{"compound": "MoSi2", "space_group": "I4/mmm, No. 139", "system": "H trapped at a vacancy of Si, H with 1 Mo and 4 Si neighbors", "method": "DFT (r2SCAN)", "remark": "not checked against measurements", "binding energy of interstitial hydrogen to the vacancy excluding ZPE (positive for attraction) [eV]": 1.63, "vacancy trapping energy of interstitial hydrogen with zero-point correction (positive when trapping is favorable) [eV]": 1.70}
{"compound": "isolated Na atom on bare Ge(100) with tilted surface dimers in p(2×2) order", "method": "r2SCAN+rVV10", "remark": "it lies within the top layers, so is no ordinary adatom; may depend on the cell and k-mesh", "minimum adatom–Ge distance in the ground-state adsorption geometry [Å]": 2.88, "vertical adatom height in the most favourable adsorption site, referenced to the clean surface's outermost atom [Å]": -0.06, "Bader charge in the most favourable adsorption site [e]": 0.86, "size of the adatom's Hirshfeld spin moment at its lowest-energy binding site [Bohr magnetons]": 0.00}
{"compound": "In-Ga-Zn oxide (amorphous, 1:4:1 metal atomic ratio)", "system": "O atom (bonded to 1 In, 1 Ga and 1 Zn; 3.71 Å from the defect) at an O vacancy holding one H (charge -1; as H on metal; the missing O was bonded to 1 In, 1 Ga and 1 Zn; nearest metals Ga at 1.7 Å, In at 2.0 Å, Zn at 2.2 Å, Ga at 3.2 Å and Ga at 3.7 Å)", "method": "LAK on r2SCAN geometries", "remark": "such values missed their lab check; a learned potential made the glass; metals trap two of the electrons, and in HSE06 such forms are almost never as stable as charge +1", "oxygen-17 quadrupolar coupling C_Q [MHz]": 4.07}
{"compound": "amorphous Ga-Zn oxide (Ga:Zn = 5:1)", "system": "O atom (bonded to 3 Ga at 1.80 to 2.05 Å), defect-free, quenched sample 3", "method": "DFT (r2SCAN)", "remark": "such values missed their lab check; a learned potential made the glass", "oxygen-17 quadrupolar coupling C_Q [MHz]": 4.63, "η (EFG)": 0.49}
{"compound": "amorphous Si52N56H16 (a model of Si-rich SiN:H at 13 at.% H concentration)", "system": "reaction Si-Si + NH3 → Si-NH2 + H-Si of one molecule with one Si-Si bond, one 2.37-Å bond chosen because its product lies low, the Si under attack bonded to 3 N and 1 Si, the departing Si to 3 N and 1 Si at 98°, 98° and 117° to that bond", "method": "rev-vdW-DF2 on r2SCAN+rVV10 geometries", "remark": "the same calculation in r2SCAN+rVV10 missed its lab check on reaction energies; the glass is a bond-switching model", "reaction energy ΔE referenced to the isolated molecule and the bare glass, negative if favorable [eV]": -2.22}
{"compound": "Si", "system": "In-Te pair (In_Si–Te_Si), total magnetic moment 0 μB for q = +1 and 1 μB for q = 0", "method": "DFT (r2SCAN)", "remark": "depends on the cell's size; this method missed its lab check", "charge-state transition level (+/0) referenced to the VBM [eV]": 0.72, "charge-state transition level (+/0) under the CBM [eV]": 0.05}
{"compound": "alpha-Ga2O3", "space_group": "R-3c, No. 167", "system": "substitutional Ir impurity at the Ga site", "method": "hybrid DFT (HSE06)", "photoluminescence linewidth at room temperature for recombination of a valence-band hole with the defect in charge state 0 [eV]": 0.61}
{"compound": "fluorinated monoclinic HfO2(-111) with a surface F density of 18.3 × 10¹⁴ cm⁻²", "system": "C atom (bonded to O and 2 C; one of 2 alike) of intact adsorbed hexafluoroacetylacetone (enol), coverage 0.76 × 10¹⁴ cm⁻²", "method": "r2SCAN ΔSCF on r2SCAN+rVV10 geometries", "remark": "not checked against measurements; the surface is metastable, as it has a lower form; a bond of the surface opens", "core-level C 1s binding-energy shift (relative to C bonded to O and 2 C in gaseous Hhfac, a mean over 2 such atoms) [eV]": 0.02, "initial-state part of the C 1s shift (relative to C bonded to O and 2 C in gaseous Hhfac, a mean over 2 such atoms) [eV]": 1.23, "final-state (screening) part of the C 1s shift (relative to C bonded to O and 2 C in gaseous Hhfac, a mean over 2 such atoms) [eV]": -1.21}